Cu2Au8Mn (space group C2/m); HSE; computed energy band gap 0.00 eV
CrB-type ScSi, tungsten-on-scandium substitution (W_Sc), 1 in 14; GGA-PBEsol; ΔE_sub 1.86 eV
SnCu2SrSb2 (space group P-3m1), tellurium-on-antimony substitution (Te_Sb), 1 in 8; AM05; near-Fermi-level density of states (DOS, window half-width ≈ 0.4 eV) 0.221 states/eV per atom
Al2CuPd2Y3Mg(110) surface (space group Amm2), 3.8 Å film; HSE; near-Fermi-level density of states (DOS, window half-width ≈ 0.2 eV) 0.462 states/eV per atom
K2CaSn2S4 (space group C2/m), (100) surface, 6.5 Å film; WC; ionization energy 3.83 eV
VCu2RbS4 (space group Ama2), phosphorus-on-sulfur substitution (P_S) (next to 2 Cu and 1 V), 1 in 16; M08-HX (remark: doubtful: the result may have an error that comes from the set-up or the analysis); largest local spin magnetic moment μ_spin 0.343 Bohr magnetons
Co2VGe (space group I4/mmm); PBEsol+DMFT; largest screened d-shell local moment in the paramagnetic phase 0.580 Bohr magnetons; maximum equal-time d-shell moment 1.859 Bohr magnetons; quasiparticle mass enhancement factor m*/mb 1.930
Pt5ScSb (space group P4/mmm); vdW-DF3-opt1 (remark: doubtful: the average over energy may be far from the value at the Fermi level itself, and can even change the other way); near-Fermi-level density of states (DOS, window half-width ≈ 0.4 eV) 0.261 states/eV per atom